{"compound": "GaAlTeO6", "space_group": "P-421m", "system": "(100) surface, 4.6 Å film", "method": "r2SCAN", "ionization potential [eV]": 8.4}
{"compound": "magnesia", "system": "(1 1 0) facet, 8.8 Å film", "method": "PW91", "ionization potential [eV]": 4.7, "expt.": "MgO (Fm-3m): ionisation energy = 6.7 eV (MIES)"}
{"compound": "SiSn", "space_group": "P63mc", "system": "(10-10) surface, 11.0 Å film, hydrogen-capped", "method": "HSE06@PBE", "ionization potential [eV]": 4.7}
{"compound": "CaCd2C3N6", "space_group": "C2/m", "system": "(010) surface, 10.7 Å film", "method": "SCAN", "ionization potential [eV]": 5.5}
{"compound": "monoclinic Cd₂ZnSTe₂", "space_group": "#8", "system": "(0 1 0) facet, 8.8 Å film", "method": "PBE0@PBE", "ionization potential [eV]": 6.5}
{"compound": "rhombohedral PbCdSeTe", "space_group": "#160", "system": "(11-20) facet, 8.7 Å film", "method": "HSE06", "ionization potential [eV]": 5.5}
{"compound": "B1 magnesium sulphide", "system": "(0 0 1) facet, 12.9 Å film", "method": "LDA", "ionization potential [eV]": 5.9}
{"compound": "monoclinic BiSbSe₂Te", "space_group": "#12", "system": "free-standing 2D crystal, 1 layer", "method": "PBE0@PBE", "ionization potential [eV]": 6.2}
{"compound": "1T-platinum diselenide", "space_group": "#164", "system": "free-standing 2D crystal, 2 layers", "method": "PBEsol", "ionization potential [eV]": 4.8}
{"compound": "Ga2Al3Sb5", "space_group": "Cm", "system": "(11-20) surface, 8.7 Å film", "method": "PBEsol", "ionization potential [eV]": 4.8}
{"compound": "tetragonal gallium orthophosphate", "space_group": "#82", "system": "(1 0 0) facet, 7.5 Å film", "method": "PBE", "ionization potential [eV]": 8.5}
{"compound": "trigonal Hg₃S₂Te", "space_group": "#156", "system": "(11-20) facet, 8.5 Å film", "method": "HSE06", "ionization potential [eV]": 5.7}